Computed values

Ca2SnSiTe6 [Pnma] / DFT (r2SCAN) / net spin moment 0.0 Bohr magnetons per atom
VO [Pbcm] / hybrid DFT (HSE06) / net spin moment 0.0 Bohr magnetons per atom
Mn2Pt2AlSi [P21/m] / DFT (r2SCAN) (remark: the magnetic order is undecided) / net spin moment 1.3 Bohr magnetons per atom
LiWSbO6 [P312] / DFT (r2SCAN) / net spin moment 0.0 Bohr magnetons per atom
CuFeInO4 [P2/m] / r2SCAN+U / net spin moment 0.0 Bohr magnetons per atom
BaV2O5(OH) [Pm] / r2SCAN+U / net spin moment 0.1 Bohr magnetons per atom
LaNiSi [P-6m2] / DFT (r2SCAN) / net spin moment 0.0 Bohr magnetons per atom
Nb2Fe [Cmcm] / DFT (r2SCAN) (remark: the magnetic order is undecided) / net spin moment 0.0 Bohr magnetons per atom
Ca3PaHf3TaO14 [R-3m] / DFT (r2SCAN) / net spin moment 0.0 Bohr magnetons per atom
LiPbMnTa2S5 [P3m1] / DFT (r2SCAN) / net spin moment 0.0 Bohr magnetons per atom
Fe5GeO8 [F-43m] / DFT (r2SCAN) / net spin moment 0.9 Bohr magnetons per atom
MgMo2N4 [R-3m] / DFT (r2SCAN) / net spin moment 0.0 Bohr magnetons per atom
Zn4BeO5 [Pna21] / DFT (r2SCAN) / net spin moment 0.0 Bohr magnetons per atom
VCuSi2 [Pmma] / DFT (r2SCAN) / net spin moment 0.0 Bohr magnetons per atom
Ru4AlSi3 [I4/mmm] / DFT (r2SCAN) / net spin moment 0.0 Bohr magnetons per atom
SrNi2C2 [Amm2] / DFT (r2SCAN) / net spin moment 0.0 Bohr magnetons per atom
CuCoScF7 [P-1] / r2SCAN+U / net spin moment 0.2 Bohr magnetons per atom
Co2RhPd2 [I4/mmm] / DFT (r2SCAN) / net spin moment 1.2 Bohr magnetons per atom
Al2SiN3 [Pmn21] / DFT (r2SCAN) / net spin moment 0.0 Bohr magnetons per atom
Be4VO5 [P3m1] / r2SCAN+U (remark: the magnetic order is undecided) / net spin moment 0.0 Bohr magnetons per atom
Fe2PdAs2 [I4/mmm] / DFT (r2SCAN) (remark: the magnetic order is undecided) / net spin moment 0.8 Bohr magnetons per atom
CaNiScO4 [P2/c] / r2SCAN+U / net spin moment 0.0 Bohr magnetons per atom
cubic SrVO3 / DFT (r2SCAN) / net spin moment 0.2 Bohr magnetons per atom
Tb6OsO12 [R-3] / DFT (r2SCAN) (remark: 4f moments left out; the magnetic order is undecided) / net spin moment 0.1 Bohr magnetons per atom
Rh2SbTe6 [P-3m1] / r2SCAN+rVV10 / net spin moment 0.0 Bohr magnetons per atom
YSc4N5 [P-1] / DFT (r2SCAN) / net spin moment 0.0 Bohr magnetons per atom
La2BeGeSiB [P63mc] / DFT (PBEsol) / net spin moment 0.0 Bohr magnetons per atom
BaCuRuO5 [P42/mmc] / DFT (r2SCAN) / net spin moment 0.0 Bohr magnetons per atom
La3NbS5 [P63/mcm] / r2SCAN+rVV10 / net spin moment 0.0 Bohr magnetons per atom
Y5C3P [Cmcm] / DFT (r2SCAN) / net spin moment 0.0 Bohr magnetons per atom
HfZr4C4 [Cm] / DFT (r2SCAN) / net spin moment 0.0 Bohr magnetons per atom
Ba3B2 [P63/mcm] / DFT (r2SCAN) (remark: the magnetic order is undecided) / net spin moment 0.2 Bohr magnetons per atom